1. Ca4Pd3Sb8 [P-4m2], Au substituting for Pd (site 2 of 3), 1 in 6: LDA (remark: doubtful: it includes the strain energy of another functional's geometry) energy of substitution 0.50 eV
2. C3Cu2S3 [P-1], Pt incorporated on the S sublattice (site 2 of 3), 1 out of 12: LDA (remark: doubtful: it includes the strain energy of another functional's geometry) energy of substitution 1.80 eV
3. Al6CaPt4 [P-6m2], Ge incorporated on the Al sublattice (5-fold site), 1 out of 18: r2SCAN energy of substitution 1.03 eV
4. CsCl-type cesium auride [Pm-3m], Zn incorporated on the Au sublattice, 1 out of 16: rev-vdW-DF2 (remark: doubtful: it includes the strain energy of another functional's geometry) energy of substitution 1.00 eV
5. Hf6In2S [Fm-3m], Sn substituting for In, 1 in 8: vdW-DF2 (remark: doubtful) energy of substitution 0.01 eV
6. CS4Se3Y8 [R-3m], La incorporated on the Y sublattice (next to 3 S and 3 Se), 1 out of 16: r2SCAN+D3(BJ)-ATM energy of substitution -0.02 eV
7. AuSbSn [P2_13], Se incorporated on the Sb sublattice, 1 out of 8: HSE06 energy of substitution -0.23 eV
8. IrCo7Si8 [R3], Fe substituting for Co (site 3 of 3), 1 in 14: PET-OMat-S (machine-learned potential) energy of substitution 0.17 eV
9. GeHf3O8 [I-42m], Lu incorporated on the Hf sublattice (8-fold site), 1 out of 12: PBEsol energy of substitution 2.41 eV
10. Al3Ni2Pt [P4/mmm], Cd incorporated on the Al sublattice (14-fold site), 1 out of 12: r2SCAN+SOC (remark: doubtful) energy of substitution 1.63 eV
11. RuPtNiAl3 [P4mm], Zn substituting for Pt, 1 in 4: r2SCAN energy of substitution 2.03 eV
12. Rb2Mn3O4 [P-1], Zn substituting for Mn (site 2 of 2), 1 in 12: HSE06 (remark: not the ground state) energy of substitution 0.55 eV
13. C2Nb4PSn [P-6m2], Bi incorporated on the Sn sublattice, 1 out of 4: HSE06 (remark: doubtful: it includes the strain energy of another functional's geometry) energy of substitution 0.85 eV
14. BaPt3 [C2/m], Hf substituting for Ba (20-fold site), 1 in 9: BEEF-vdW (remark: doubtful: it includes the strain energy of another functional's geometry) energy of substitution 1.39 eV
15. hexagonal tungsten carbide, Zr incorporated on the W sublattice, 1 out of 18: PBEsol energy of substitution 1.11 eV
16. CrN3Sr2 [P-1], Ba incorporated on the Sr sublattice (site 1 of 2), 1 out of 12: HSE06 (remark: doubtful: it includes the strain energy of another functional's geometry) energy of substitution 0.38 eV